Pt3IrSi2 in P-4m2
functional: DFT-PBEsol
density: 15.38 g/cm³
mean distance to the nearest neighbour: 2.436 Å
lattice constant a: 3.990 Å
lattice constant c: 5.654 Å
mean distance from the Ir site to its 4 nearest neighbours: 2.417 Å

Au2HgSiSSe3 in Cm
functional: hybrid DFT (HSE06)
density: 7.028 g/cm³
mean distance to the nearest neighbour: 2.313 Å
lattice constant a: 9.007 Å
lattice constant b: 7.879 Å
lattice constant c: 7.347 Å
β of the conventional cell: 126.1 °

CdBi4Sb4Se in R3m
functional: DFT (r2SCAN)
density: 6.076 g/cm³
mean distance to the nearest neighbour: 2.885 Å
lattice constant a: 4.280 Å
lattice constant c: 78.26 Å
mean distance from the Bi site to its 4 nearest neighbours: 3.208 Å

Zr4PdZn in Cmmm
functional: DFT (r2SCAN)
density: 7.332 g/cm³
mean distance to the nearest neighbour: 2.922 Å
lattice constant a: 4.571 Å
lattice constant b: 11.58 Å
lattice constant c: 4.594 Å
mean distance from the Zn site to its 12 nearest neighbours: 3.031 Å

Fr2CuAgTiSe4 in C222
functional: hybrid DFT (HSE06)
density: 5.857 g/cm³
mean distance to the nearest neighbour: 2.737 Å
lattice constant a: 6.325 Å
lattice constant b: 14.71 Å
lattice constant c: 5.981 Å
mean distance from the Se site to its 3 nearest neighbours: 2.527 Å

AuAlS2 in I-42d
functional: DFT (r2SCAN)
density: 5.760 g/cm³
mean distance to the nearest neighbour: 2.325 Å
lattice constant a: 5.614 Å
lattice constant c: 10.54 Å
mean distance from the Au site to its 4 nearest neighbours: 2.517 Å

Lu3ScN2O3 in Cm
functional: DFT (r2SCAN)
density: 8.478 g/cm³
mean distance to the nearest neighbour: 2.159 Å
lattice constant a: 10.89 Å
lattice constant b: 3.280 Å
lattice constant c: 8.345 Å
β of the conventional cell: 121.9 °

CdGa2SiO6 in P-3m1
functional: r2SCAN+D3(BJ)
density: 5.601 g/cm³
mean distance to the nearest neighbour: 1.873 Å
lattice constant a: 2.987 Å
mean distance from the Si site to its 6 nearest neighbours: 1.906 Å

TaTi5C3N3 in P4mm
functional: DFT (r2SCAN)
density: 6.889 g/cm³
mean distance to the nearest neighbour: 2.126 Å
lattice constant a: 3.049 Å
lattice constant c: 12.92 Å
mean distance from the Ta site to its 6 nearest neighbours: 2.167 Å

BiGaF6 in R-3
functional: DFT-PBEsol
remark: doubtful
density: 5.331 g/cm³
lattice constant a: 5.419 Å

K3Sc3SeS2Te3 in Cm
functional: DFT (r2SCAN)
density: 3.839 g/cm³
mean distance to the nearest neighbour: 2.870 Å
lattice constant a: 7.064 Å
lattice constant b: 12.23 Å
lattice constant c: 8.136 Å
β of the conventional cell: 106.8 °

ZnPd2In in P4/mmm
functional: DFT-PBEsol
density: 10.55 g/cm³
mean distance to the nearest neighbour: 2.747 Å
lattice constant a: 4.133 Å
lattice constant c: 3.620 Å
mean distance from the Pd site to its 12 nearest neighbours: 2.806 Å

LaRu2Ga2C in P4/mmm
functional: DFT (r2SCAN)
density: 8.481 g/cm³
mean distance to the nearest neighbour: 2.361 Å
lattice constant a: 4.117 Å
lattice constant c: 5.688 Å
mean distance from the Ga site to its 5 nearest neighbours: 2.580 Å

NaIrSe2 in R3m
functional: DFT (r2SCAN)
density: 7.424 g/cm³
mean distance to the nearest neighbour: 2.650 Å
lattice constant a: 3.805 Å
lattice constant c: 19.96 Å
mean distance from the Se site to its 3 nearest neighbours: 2.524 Å

BaAlGa2Si in I4mm
functional: DFT (r2SCAN)
density: 4.947 g/cm³
mean distance to the nearest neighbour: 2.771 Å
lattice constant a: 4.662 Å
lattice constant c: 10.25 Å
mean distance from Ga to its 4 nearest neighbours: 2.661 Å
mean distance from Al to its 4 nearest neighbours: 2.641 Å

Hf3ZnN in Pm-3m
functional: DFT (r2SCAN)
density: 12.24 g/cm³
mean distance to the nearest neighbour: 2.366 Å
lattice constant a: 4.369 Å
mean distance from the Hf site to its 2 nearest neighbours: 2.185 Å

NbCo4Ag in F-43m
functional: DFT-PBEsol
density: 9.907 g/cm³
mean distance to the nearest neighbour: 2.482 Å
lattice constant a: 6.639 Å
mean distance from the Ag site to its 16 nearest neighbours: 2.783 Å

NiZn2Si in I4/mmm
functional: DFT (r2SCAN)
density: 7.199 g/cm³
mean distance to the nearest neighbour: 2.553 Å
lattice constant a: 3.611 Å
lattice constant c: 7.699 Å
mean distance from the Zn site to its 12 nearest neighbours: 2.610 Å

Sc3In3TiSe8 in R-3m
functional: DFT (r2SCAN)
density: 4.942 g/cm³
mean distance to the nearest neighbour: 2.749 Å
lattice constant a: 7.692 Å
lattice constant c: 22.80 Å
mean distance from the Ti site to its 6 nearest neighbours: 2.609 Å

Al5Ni in P4/mmm
functional: DFT (r2SCAN)
density: 3.697 g/cm³
mean distance to the nearest neighbour: 2.639 Å
lattice constant a: 2.793 Å
lattice constant c: 11.14 Å
mean distance from the Al site to its first shell of neighbours: 2.782 Å

SrCd2O3 in Immm
functional: DFT (r2SCAN)
density: 6.610 g/cm³
mean distance to the nearest neighbour: 2.295 Å
lattice constant a: 3.405 Å
lattice constant b: 4.594 Å
lattice constant c: 11.58 Å
mean distance from the Cd site to its 5 nearest neighbours: 2.277 Å

Sc4Zr2Bi2ON in I4/mmm
functional: DFT-PBEsol
density: 7.555 g/cm³
mean distance to the nearest neighbour: 2.382 Å
lattice constant a: 6.161 Å
lattice constant c: 9.383 Å
mean distance from the Bi site to its 12 nearest neighbours: 3.161 Å

CuPd5As in P4/mmm
functional: DFT (r2SCAN)
density: 10.47 g/cm³
mean distance to the nearest neighbour: 2.558 Å
lattice constant a: 3.954 Å
lattice constant c: 6.804 Å
mean distance from the Cu site to its 12 nearest neighbours: 2.759 Å

Ba2CN2F2 in P-3m1
functional: DFT (r2SCAN)
density: 4.162 g/cm³
mean distance to the nearest neighbour: 2.042 Å
lattice constant a: 4.344 Å
mean distance from the Ba site to its 7 nearest neighbours: 2.733 Å